Calculated properties

LiOH (lithium hydroxide) in No. 1 (species: H2O, start: crystal) was studied in r²SCAN+rVV10, where its relative mass loss Δm/m_0 on full H2O removal equals 37.6 %.